Simulation summary

DFT (r2SCAN) run on indium phosphate (Pnma), T/K = 600 finished: cubic forces at classical thermal displacements percent of harmonic = 18, four phonon percent of heat carrying phonons scattering = 17, tunnelling percent of conductivity = 22
DFT (r2SCAN) run on Ni3Ta2S8 (Pbam), T/K = 600 finished: cubic forces at classical thermal displacements percent of harmonic = 21, four phonon percent of heat carrying phonons scattering = 7, tunnelling percent of conductivity = 2
r2SCAN+rVV10 run on spinel MgHo2Se4, T/K = 300 finished: cubic forces at classical thermal displacements percent of harmonic = 20, four phonon percent of heat carrying phonons scattering = 10, tunnelling percent of conductivity = 4
DFT (r2SCAN) run on In2SrN2 (P6_3/mmc), T/K = 300 finished: cubic forces at classical thermal displacements percent of harmonic = 17, four phonon percent of heat carrying phonons scattering = 6, tunnelling percent of conductivity = 1